{"compound": "AlPdMg4", "space_group": "I422, no. 97", "method": "HSE06", "remark": "without LO-TO splitting", "maximum zone-center phonon frequency (no LO-TO splitting) [cm-1]": 324}
{"compound": "AlPd5Ge", "space_group": "P4/mmm, no. 123", "method": "MACE-MPA-0 (machine-learned potential)", "remark": "without LO-TO splitting", "maximum zone-center phonon frequency (no LO-TO splitting) [cm-1]": 232}